Computed values

Crystal & Symmetry & Case & expt. & Theory & Remark & Result \\
\hline
Ga2S3 & No. 36 & - & Ga2S3 (Cc): formation enthalpy = -122.8 kcal/mol (298 K) & DFT (LDA) & - & formation energy from the elements -0.7 eV/atom \\
NaCl-type BrNa & - & - & - & DFT (r2SCAN) & - & hole effective mass mh* harmonically averaged over directions 1.041 m_0 \\
zinc-blende SiGe & F-43m & +3.6% uniaxial strain along [001] & - & DFT (PBEsol) & - & softest optical mode frequency at q = 0 (negative if unstable) 400.6 cm⁻¹ \\
HfS4Ti & No. 74 & - & - & DFT (LDA) & - & G_VRH 33.12 GPa; modulus of elasticity (Hill average) 82.48 GPa; Poisson's ratio (Voigt–Reuss–Hill average) 0.245; longitudinal wave velocity of the polycrystalline aggregate 4.429 km s⁻¹; polycrystalline shear wave velocity 2.574 km s⁻¹; θD from the mean sound velocity 315.2 K \\
BaCu2S3SeTi & No. 1 & - & - & DFT (PBEsol) & doubtful & εs 14 \\
Cu3Ir6Mg2Zn & No. 35 & - & - & DFT (PBEsol) & doubtful: it relaxed to a cell whose proportions differ from the given one's by over 8% & density of states N(E) averaged over approximately EF ± 0.4 eV 0.722 states/eV per atom; G_VRH 96.46 GPa; modulus of elasticity (Hill average) 246.0 GPa; highest Γ-point phonon frequency of the simulation cell 333.7 cm⁻¹; excess enthalpy over a mechanical mixture of P4mm Ir2CuZn and P4mm Ir2CuMg -8.688 meV per atom; Poisson's ratio (Voigt–Reuss–Hill average) 0.275 \\
BiLi2ScTe4 & No. 10 & - & - & DFT (r2SCAN) & - & formation energy from the elements -1.0 eV/atom \\
FeGa & No. 221 & - & - & DFT (PBEsol) & - & net magnetic moment μ 0.3 μB/atom \\
Ag3Nb & No. 129 & - & - & hybrid DFT (HSE06) & - & density of states N(E) averaged over approximately EF ± 0.2 eV 0.433 states/eV per atom \\
Al4CuPt2Rh & No. 99 & - & - & DFT (PBEsol) & - & density of states N(E) averaged over approximately EF ± 0.2 eV 0.355 states/eV per atom; elastic constant C11 187.2 GPa; elastic constant C12 199.4 GPa; elastic constant C13 154.5 GPa; elastic constant C33 253.8 GPa; elastic constant C44 96.79 GPa \\
AlGa2PSb2 & No. 119 & - & - & OFR2 & - & density of states N(E) averaged over approximately EF ± 0.2 eV 0.370 states/eV per atom \\
CuGaTe4Zn2 & No. 121 & -1.6% biaxial strain in the (100) plane & - & Hartree-Fock & - & softest optical mode frequency at q = 0 (negative if unstable) 59.00 cm⁻¹ \\